First-principles data

intermetallic Ni2AgSn4 in No. 166, substitutional Cu impurity at the Ni site (Cu(Ni)), 1 in 8 by GGA-PBEsol → cell parameter a 4.225 angstrom, c lattice constant 26.68 angstrom, mean dopant-site bond length (CN = 8) 2.689 angstrom, volume change per atom 0.890 %
Sr2GeAsSb in No. 2 by r²SCAN → cell parameter a 4.448 angstrom, cell parameter along the b axis 7.426 angstrom, c lattice constant 10.17 angstrom, crystal density 4.602 g/cc, average distance from each atom to its closest neighbor 2.729 angstrom, minimum interatomic distance 2.416 angstrom
LuTeH in No. 187 by r²SCAN → cell parameter a 3.919 angstrom, c lattice constant 4.153 angstrom, crystal density 9.127 g/cc, average distance from each atom to its closest neighbor 2.532 angstrom, average distance d_avg from Te to the 12 nearest atoms 3.071 angstrom
stannite Cu2MnGeSe4, substitutional Ag impurity at the Cu site (Ag(Cu)), 1 in 8 by GGA-PBEsol → cell parameter a 5.633 angstrom, c lattice constant 11.06 angstrom, mean dopant-site bond length (CN = 4) 2.554 angstrom, volume change per atom 1.590 %